Calculated properties

tetragonal VNi2Al in #123, palladium-for-nickel substitution, site fraction 1/16
functional: AM05
DOS within ~0.4 eV of EF: 0.893 states/eV per atom

tetragonal Sr2IrRh4Sb3 in #115, neutral rhodium vacancy defect (site 1 of 3), 30 atoms/cell
functional: PBEsol
DOS within ~0.4 eV of EF: 0.715 states/eV per atom

trigonal Ti2Ni3Si4 in #164
functional: LDA
DOS within ~0.4 eV of EF: 0.427 states/eV per atom

tetragonal Hf2VPd9 in #123, neutral palladium antisite on the hafnium site, 24 atoms/cell
functional: HISS
DOS within ~0.4 eV of EF: 0.365 states/eV per atom
spin polarization ratio near the Fermi energy: 6.71 %
total spin moment ms of the cell: 3.72 μB
maximum atom-resolved spin moment: 2.181 μB

tetragonal MgMoIr2 in #123
functional: sX-LDA
DOS within ~0.4 eV of EF: 0.463 states/eV per atom

NbW3S3Se5 in Pm, neutral Nb interstitial, 24-atom cell
functional: r2SCAN+rVV10
remark: doubtful: the cells may differ in a second way, such as a distortion that only some of them made, so their differences needn't come from the stated change
DOS within ~0.4 eV of EF: 0.284 states/eV per atom

monoclinic NbVC in #12
functional: r2SCAN
DOS within ~0.4 eV of EF: 0.529 states/eV per atom

tetragonal SrCrNiP2 in #119, titanium-for-chromium substitution, site fraction 1/5
functional: v2-sregTM
DOS within ~0.4 eV of EF: 0.411 states/eV per atom
spin polarization ratio near the Fermi energy: 26.83 %
total spin moment ms of the cell: 7.785 μB
maximum atom-resolved spin moment: 2.140 μB

orthorhombic RhCuZn6 in #25
functional: LDA
DOS within ~0.4 eV of EF: 0.296 states/eV per atom

TiCu3Al2 in P63/mmc
functional: PBEsol
DOS within ~0.4 eV of EF: 0.470 states/eV per atom

tetragonal HfNi2Si2 in #139, palladium-for-silicon substitution, dopant: Pd, 25%
functional: SG4
DOS within ~0.4 eV of EF: 0.707 states/eV per atom

cubic Au7Bi in #225, neutral hydrogen at an interstitial site, 32 atoms/cell
functional: r2SCAN
DOS within ~0.4 eV of EF: 0.297 states/eV per atom

A15-type V3Ge, arsenic-for-germanium substitution, site fraction 1/8
functional: r2SCAN
DOS within ~0.4 eV of EF: 1.151 states/eV per atom

monoclinic VSnS2Se2 in #6, phosphorus-for-selenium substitution (site 1 of 4), dopant: P, 25%
functional: HSE06+D3(BJ)
DOS within ~0.4 eV of EF: 0.109 states/eV per atom
spin polarization ratio near the Fermi energy: 50.14 %
total spin moment ms of the cell: 3.124 μB
maximum atom-resolved spin moment: 1.819 μB

trigonal HfZrTaSe6 in #156, phosphorus-for-selenium substitution (site 2 of 6), site fraction 1/24
functional: HSE06+D3(BJ)
DOS within ~0.4 eV of EF: 0.230 states/eV per atom

rhombohedral Ba2Mg3Al in #166, neutral magnesium antisite on the barium site, 24 atoms/cell
functional: HSE06
DOS within ~0.4 eV of EF: 0.601 states/eV per atom

monoclinic HfZrTi4N6 in #8
functional: WC
DOS within ~0.4 eV of EF: 0.392 states/eV per atom
energy of mixing ΔE_mix (reference states: HfTi2N3 and ZrTi2N3, both in space group C2/m): 0.455 meV/atom

TaNb3As2P2 in C2, neutral As vacancy (site 2 of 2), 32-atom cell
functional: rev-vdW-DF2
DOS within ~0.4 eV of EF: 0.398 states/eV per atom

orthorhombic Ni5Pd3Cu4Sn4 in #47
functional: optB86b-vdW
DOS within ~0.4 eV of EF: 0.538 states/eV per atom

rhombohedral Hf2Ta3V2C7 in #160, phosphorus-for-carbon substitution (site 3 of 7), dopant: P, 14.3%
functional: r2SCAN
DOS within ~0.4 eV of EF: 0.434 states/eV per atom

tetragonal ScMnRuSi2 in #119, neutral manganese antisite on the scandium site, 25 atoms/cell
functional: PBEsol
DOS within ~0.4 eV of EF: 0.554 states/eV per atom
spin polarization ratio near the Fermi energy: -8.63 %
total spin moment ms of the cell: 17.2 μB
maximum atom-resolved spin moment: 4.012 μB

cubic BaSrCaFeO6 in #216, potassium-for-calcium substitution, site fraction 1/4
functional: PBEsol
DOS within ~0.4 eV of EF: 0.487 states/eV per atom
spin polarization ratio near the Fermi energy: -6.62 %
total spin moment ms of the cell: 13 μB
maximum atom-resolved spin moment: 2.235 μB

tetragonal InGaAl2Sb4 in #111, neutral antimony interstitial, 32 atoms/cell
functional: HSE06
DOS within ~0.4 eV of EF: 0.354 states/eV per atom

rhombohedral Y2CuSe in #166, hafnium-for-yttrium substitution, site fraction 1/14
functional: HSE06
DOS within ~0.4 eV of EF: 0.534 states/eV per atom